amorphous InGaZnO4, Zn atom (neighbours O at 1.92, 2.00 and 2.01 Å; H at 1.75 Å; nearest metal In at 2.96 Å; 1.75 Å from the defect) at interstitial H (charge -1; as H on metal; nearest metals Zn at 1.7 Å, In at 2.1 Å, Zn at 2.9 Å, Ga at 3.0 Å and In at 3.2 Å); LAK on r2SCAN geometries (remark: such values missed their lab check; a learned potential made the glass; usually not the lowest form at this charge; includes a lasting rearrangement of the glass; the sign means little, as η is near 1); ⁶⁷Zn NMR quadrupolar coupling parameter C_Q: 27.4 MHz; EFG asymmetry parameter η: 0.97